Calculations on OH on Se's site in free-standing monolayer 2H-WSe2 with r²SCAN+rVV10 yield a thermodynamically stable charge state with the Fermi level at mid-gap of 1 e. With r²SCAN+rVV10, we obtain for an adatom of Na on free-standing monolayer 2H-MoS2 a thermodynamically stable charge state with the Fermi level at mid-gap of 1 e. Calculations on the Sb adatom defect in free-standing monolayer h-BN with HSE06 yield a thermodynamically stable charge state with the Fermi level at mid-gap of 0.00 e, a most positive stable charge state of 1 e and a most negative stable charge state of -1 e. Calculations on B_Te in free-standing monolayer 2H-MoTe2 with HSE06 yield a thermodynamically stable charge state with the Fermi level at mid-gap of -1 e, a most positive stable charge state of 0.00 e and a most negative stable charge state of -1 e.